K2MgSnS4 (#82) was studied in r2SCAN+rVV10, where its density equals 2.66 g/cm³, its energy above competing phases equals 15 meV/atom and its cohesive energy equals 3.67 eV/atom. Ca2Au3As (#69) was studied in r2SCAN meta-GGA, where its density equals 9.15 g/cm³, its energy above competing phases equals 36 meV/atom, its cohesive energy equals 3.73 eV/atom and its states at Fermi level equals 0.33 per eV per atom. Within r2SCAN+rVV10, Ca2GeO4 (Pnma) is found to have a density of 3.60 g/cm³, an energy above competing phases of -27 meV/atom and a cohesive energy of 5.69 eV/atom. In the lab, Ca2GeO4 (Pnma) shows a density of 3.53 g/cm³ (γ, olivine type). CeTh2B6C3 (#166) was studied in r2SCAN meta-GGA, where its density equals 7.89 g/cm³, its energy above competing phases equals 3 meV/atom, its cohesive energy equals 6.91 eV/atom and its states at Fermi level equals 0.35 per eV per atom. LiGa2AsSe2 (#119) was studied in r2SCAN+rVV10, where its density equals 4.62 g/cm³, its energy above competing phases equals 18 meV/atom and its cohesive energy equals 3.52 eV/atom. Within r2SCAN+rVV10, CdMoN2 (#186) is found to have a density of 8.31 g/cm³, an energy above competing phases of 123 meV/atom, a cohesive energy of 4.48 eV/atom and a states at Fermi level of 0.13 per eV per atom. Within r2SCAN+rVV10, InGaS3 (#36) is found to have a density of 4.18 g/cm³, an energy above competing phases of -9 meV/atom and a cohesive energy of 3.78 eV/atom. Sb2N5F11 (#15) was studied in r2SCAN+rVV10, where its density equals 3.44 g/cm³, its energy above competing phases equals 128 meV/atom and its cohesive energy equals 3.74 eV/atom. Within r2SCAN meta-GGA, Ti2MoIn (#123) is found to have a density of 7.32 g/cm³, an energy above competing phases of -87 meV/atom, a cohesive energy of 4.64 eV/atom and a states at Fermi level of 0.66 per eV per atom. Within r2SCAN meta-GGA, Mg2ZrIn3 (Cmmm) is found to have a density of 6.17 g/cm³, an energy above competing phases of 7 meV/atom, a cohesive energy of 3.01 eV/atom and a states at Fermi level of 0.31 per eV per atom. Within r2SCAN+rVV10, Y3ZrO (#221) is found to have a density of 5.39 g/cm³, an energy above competing phases of 116 meV/atom, a cohesive energy of 5.56 eV/atom and a states at Fermi level of 0.73 per eV per atom. Within r2SCAN+U+rVV10, rutile MoO2 is found to have a density of 6.17 g/cm³, an energy above competing phases of -99 meV/atom and a states at Fermi level of 0.10 per eV per atom. When MoO2 (distorted rutile, P21/c) is measured, the density is 6.47 g/cm³.